Q: What does vdW-DF-cx give for ZrVMoGa₄ (I4̄m2)?
A: The average DOS within approximately ±0.4 eV of the Fermi level is 0.530 states/eV per atom.

Task: estimate the DFT (r2SCAN) result for a neutral Fe vacancy in Ta4FeP (P4/mcc) (24-atom cell).
Answer: average DOS within approximately ±0.4 eV of the Fermi level 0.766 states/eV per atom

Q: What does DFT (r2SCAN) give for InBP₂ (P3m1)?
A: The average DOS within approximately ±0.4 eV of the Fermi level is 0.100 states/eV per atom.

Task: estimate the DFT-PBEsol result for ScZrAuZn (P4mm).
Answer: average DOS within approximately ±0.4 eV of the Fermi level 0.866 states/eV per atom

Task: estimate the DFT-PBEsol result for a neutral Sb vacancy (site 1 of 3) in Sr₂CaPd₃Sb₄ (P4̄m2) (30-atom host supercell).
Answer: average DOS within approximately ±0.4 eV of the Fermi level 0.441 states/eV per atom

Q: What does rev-vdW-DF2 give for Mg2La (P63/mmc)?
A: The average DOS within approximately ±0.4 eV of the Fermi level is 1.117 states/eV per atom.

Task: estimate the DFT (LDA) result for Ir₈In (I4/mmm).
Answer: average DOS within approximately ±0.4 eV of the Fermi level 1.154 states/eV per atom

Q: What does rev-vdW-DF2 give for a substitutional Ni impurity at the Cu site in Ba₂AuCuAs₂ (P6̄m2) (1 in every 4 substituted)?
A: The average DOS within approximately ±0.4 eV of the Fermi level is 0.261 states/eV per atom.

Task: estimate the DFT (r2SCAN) result for a substitutional P impurity at the S site (6-fold site) in ikunolite (Bi₄S₃) (1 in every 12 substituted).
Answer: average DOS within approximately ±0.4 eV of the Fermi level 0.150 states/eV per atom

Q: What does rVV10 give for TaSn2SSe5 (Cm)?
A: The average DOS within approximately ±0.4 eV of the Fermi level is 0.277 states/eV per atom.

Q: What does DFT (r2SCAN) give for neutral H at an interstitial site in WMn₂Pt₉ (P4/mmm) (24-atom host supercell)?
A: The average DOS within approximately ±0.4 eV of the Fermi level is 0.569 states/eV per atom, the spin polarization near the Fermi level is 13.87 %, the cell spin magnetic moment is 20.34 μ_B and the maximum spin magnetic moment on a single atom is 4.161 μ_B.

Q: What does DFT-PBEsol give for a substitutional vanadium impurity at the Ti site (site 2 of 2) in TiTaC₂ (P2/m) (1 in every 6 substituted)?
A: The average DOS within approximately ±0.4 eV of the Fermi level is 0.329 states/eV per atom.

Q: What does HISS give for Zr₃In (P6₃/mmc) (remark: doubtful: the average over energy may be far from the value at the Fermi level itself, and can even change the other way)?
A: The average DOS within approximately ±0.4 eV of the Fermi level is 0.679 states/eV per atom.

Task: estimate the GAM result for a substitutional W impurity at the Bi site in Cu₃BiSe₄ (I4̄2m) (1 in every 4 substituted).
Answer: average DOS within approximately ±0.4 eV of the Fermi level 0.481 states/eV per atom

Task: estimate the DFT-PBEsol result for neutral Ag on the Pt site in MgPtPdAg (Pmmm) (32-atom host supercell).
Answer: average DOS within approximately ±0.4 eV of the Fermi level 0.388 states/eV per atom

Task: estimate the TM result for a neutral Mg vacancy (next to 6 Ga, 2 In and 4 Mg) in Mg₆InGa₅ (C2/m) (24-atom host supercell).
Answer: average DOS within approximately ±0.4 eV of the Fermi level 0.386 states/eV per atom

Q: What does hybrid DFT (HSE06) give for Ti₂Pt₉In (P4/mmm)?
A: The average DOS within approximately ±0.4 eV of the Fermi level is 0.315 states/eV per atom.

Q: What does DFT (r2SCAN) give for V₂Pd₃ (P2₁/m)?
A: The average DOS within approximately ±0.4 eV of the Fermi level is 1.203 states/eV per atom.

Q: What does DFT-PBEsol give for a neutral F vacancy (site 2 of 3) in AgCu₄F₈ (C2/m) (26-atom host supercell)?
A: The average DOS within approximately ±0.4 eV of the Fermi level is 0.374 states/eV per atom, the spin polarization near the Fermi level is -90.64 %, the cell spin magnetic moment is 5 μ_B and the maximum spin magnetic moment on a single atom is 0.553 μ_B.

Task: estimate the DFT (LDA) result for a substitutional Mn impurity at the Cu site (site 2 of 2) in Y₂Cu₂Te (P6̄m2) (25% Mn doping).
Answer: average DOS within approximately ±0.4 eV of the Fermi level 0.702 states/eV per atom, spin polarization near the Fermi level -12.15 % and maximum spin magnetic moment on a single atom 2.429 μ_B

Q: What does hybrid DFT (HSE06) give for neutral H at an interstitial site in Ba₂TaRuO₆ (P4/mmm) (30-atom host supercell)?
A: The average DOS within approximately ±0.4 eV of the Fermi level is 0.018 states/eV per atom, the cell spin magnetic moment is 2 μ_B and the maximum spin magnetic moment on a single atom is 0.776 μ_B.

Q: What does DFT (r2SCAN) give for HfNb₂WSi₂ (Fmm2)?
A: The average DOS within approximately ±0.4 eV of the Fermi level is 0.613 states/eV per atom, the modulus of rigidity (Hill average) is 109.9 GPa, the VRH Young's modulus is 279.5 GPa, the Poisson's ratio (Voigt–Reuss–Hill average) is 0.272, the vL (polycrystal) is 5.841 km s⁻¹ and the vt (polycrystal) is 3.269 km s⁻¹.

Task: estimate the optB88-vdW result for neutral Ru on the Cu site in SrRuCuO₅ (C2/c) (32-atom host supercell).
Answer: average DOS within approximately ±0.4 eV of the Fermi level 0.677 states/eV per atom

Q: What does HISS give for neutral Cu on the Co site in Nb₂Co₃Cu (R3̄m) (24-atom host supercell)?
A: The average DOS within approximately ±0.4 eV of the Fermi level is 0.654 states/eV per atom.

Task: estimate the hybrid DFT (HSE06) result for neutral N at an interstitial site in Ba₇Bi₃O₂ (I4/mmm) (24-atom host supercell).
Answer: average DOS within approximately ±0.4 eV of the Fermi level 0.274 states/eV per atom

Q: What does DFT (r2SCAN) give for Mn₇Fe₉ (Pm3̄m)?
A: The average DOS within approximately ±0.4 eV of the Fermi level is 1.030 states/eV per atom, the spin polarization near the Fermi level is 39.33 % and the maximum spin magnetic moment on a single atom is 2.498 μ_B.

Q: What does hybrid DFT (HSE06) give for A15 Mo3Al (Pm-3n)?
A: The average DOS within approximately ±0.4 eV of the Fermi level is 0.371 states/eV per atom.

Q: What does r2SCAN+SOC give for a substitutional Tl impurity at the Ga site in ordered IrIn₀.₅Ga₀.₅ (P4/mmm) (1 in every 8 substituted)?
A: The average DOS within approximately ±0.4 eV of the Fermi level is 0.318 states/eV per atom.

Task: estimate the DFT-PBEsol result for Mn₅ZnGa₄ (P4/mmm).
Answer: average DOS within approximately ±0.4 eV of the Fermi level 0.573 states/eV per atom, spin polarization near the Fermi level -29.41 % and maximum spin magnetic moment on a single atom 2.517 μ_B

Q: What does hybrid DFT (HSE06) give for a substitutional Pd impurity at the Rh site in RhPt₂ (I4/mmm) (1 in every 9 substituted)?
A: The average DOS within approximately ±0.4 eV of the Fermi level is 1.143 states/eV per atom.

Q: What does DFT (r2SCAN) give for neutral Cu on the Si site in CaCu₆Si₂ (P4/mmm) (36-atom host supercell)?
A: The average DOS within approximately ±0.4 eV of the Fermi level is 0.329 states/eV per atom.

Q: What does DFT (r2SCAN) give for a neutral Mg vacancy in MgZr₃N (Pm3̄m) (35-atom host supercell)?
A: The average DOS within approximately ±0.4 eV of the Fermi level is 0.571 states/eV per atom.